We ran TASK on (V_O + F) near the interface of monolayer MoS2 with an overlying amorphous SiO2 film (at a depth of 1.8 Å in amorphous SiO2 from interface 1) (remark: one site in one model; shallow levels aren't counted; includes a wider rearrangement of the stack) and found that its charge state of lowest formation energy for E_F at the MoS2 monolayer VBM is 1 e and its net charge of the most stable defect state when the Fermi level is aligned with the CBM of the MoS2 monolayer is 0.00 e.
When ferromagnetic Ni(100) with one Ni atom at a depth of 1.7 Å replaced by F is calculated with BEEF-vdW on rescaled rev-vdW-DF2 geometries (remark: the same calculation in rev-vdW-DF2 missed its lab check on pure metals; metastable, as the impurity lies over 1 eV lower away from the site), the energy to replace nickel with fluorine, using ferromagnetic solid nickel and gas-phase HF minus ½ H2 as reservoirs is 2.92 eV and the impurity segregation energy, E(this site) − E(same site type 5.2 Å deep) is 0.04 eV.